crystalline Ta3MoN4 on amorphous Al2O3 with 4.5 O/nm² between them by DFT-r2SCAN (remark: a learned potential made the glass) → Φ_m of the separated electrode 6.058 eV
R32 Ni3S2 (10-11) on top of Amm2 BaTiO3 (100) by r2SCAN+rVV10 (remark: this method failed a lab check: work of separation) → work of separation 1.13 J/m²
monolayer WSSe (S side down) on TiTe2 by r2SCAN+rVV10 → unrelaxed work of adhesion 0.273 J/m², interlayer spacing at the contact 3.539 Å, WF of the contact 5.027 eV, vacuum-level shift ΔE_vac upon sheet adsorption -0.739 eV
Cd2SeTe (001) covered by PdCoO2 by DFT-r2SCAN → interfacial energy -1.32 J/m²
Pbcn MgTe2O5 (110) on an I-4 ZnIn2Te4 (100) substrate by r2SCAN+rVV10 with HSE06 band edges → valence band discontinuity ΔE_v (positive if higher in the film) -1.36 eV, conduction band discontinuity ΔE_c (positive if higher in the film) 0.46 eV
MgAl2O4 (001) covered by Ni (001) by r2SCAN+rVV10 → metal–substrate distance 2.15 Å
interface of Pb0.5Ba0.5HfO3 with LaScO3 on Pb0.5Ba0.5HfO3(001) by a dielectric-dependent hybrid with spin–orbit coupling → valence band discontinuity ΔE_v (positive if higher in the first layer) 0.311 eV, computed energy gap of the first layer 4.485 eV, computed energy gap of the second layer 6.013 eV
Si (110) covered by Er3Si5, with Te segregation by r2SCAN with HSE06 band edges (remark: this method failed its lab check; 4f levels left out) → Schottky barrier Φ_n 0.36 eV, Schottky barrier Φ_p 0.76 eV